Calculated properties

compound; symmetry; functional; bulk modulus [GPa]
Sn4TeSe2S; P2/m; r2SCAN+rVV10; 54